{"formula": "orthorhombic InVO4", "sg": "Cmcm", "case": "(100) biaxial strain, ε = +1.5%", "xc": "PBEsol", "energy relative to the unstrained cell [meV/atom]": 2.098, "mean in-plane stress, positive in tension [GPa]": 1.632}
{"formula": "LaRhPoO6", "sg": "P312", "xc": "PBEsol", "shear modulus (Hill average) [GPa]": 49.64, "Young's modulus (Hill average) [GPa]": 132.3, "elastic constant C11 [GPa]": 228.6, "elastic constant C12 [GPa]": 121.9, "elastic constant C13 [GPa]": 97.73}
{"formula": "tetragonal Ba4BiTe2Br", "sg": "I4/mmm", "xc": "GAM", "elastic constant C13 [GPa]": 8.96, "elastic constant C33 [GPa]": 42.25, "elastic constant C44 [GPa]": 10.23, "Poisson's ratio (Hill average)": 0.247, "longitudinal speed of sound in a polycrystal [km/s]": 2.880, "transverse speed of sound in a polycrystal [km/s]": 1.670}
{"formula": "rhombohedral LaLuS2", "sg": "R3m", "xc": "rSCAN", "volume [Å³ per atom]": 22.7}